Calculated properties

HSE03 run on tetragonal ZrSe (I41md, #109) finished: onset of strong absorption (10 per μm) = 0.162 eV, reflectance at 589 nm = 47.76 %, refractive index at 589 nm = 3.332, refractive index at 193 nm = 2.477, extinction coefficient at 193 nm = 2.254
vdW-DF run on FeB-type TiSi, Cd replacing Si, 1 of 16 replaced finished: density of states within about 0.4 eV of the Fermi level = 0.492 states/eV per atom